Formula; Symmetry; System; Functional; Remark; Result
KTiH3; Pm-3m; on the lattice of KVH3; r²SCAN; -; largest spin moment on one atom 1.437 μB
Hf3Nb3Si2; R32; -; MACE-MPA-0 (machine-learned potential); without LO-TO splitting; top optical phonon 212 cm-1